Simulation summary

Within r2SCANh, MgTiMoO6 (P2_12_12, no. 18) is found to have a theoretical bandgap energy of 3.56 eV.
Within r2SCAN, the (10-14) surface of GaAl(BO3)2 (R-3) is found to have an ionization potential (IP) of 7.83 eV.
Within r2SCAN, Ti4NbCN4 (P63/mmc) is found to have a shear modulus of 199 GPa and a modulus of elasticity of 487 GPa.
PbSc2Te3Se (Pnma, no. 62) was studied in r2SCAN, where its calculated density equals 6.11 g/cm^3, its decomposition energy (negative if stable) equals 46 meV per atom and its cohesive energy equals 4.14 eV/atom.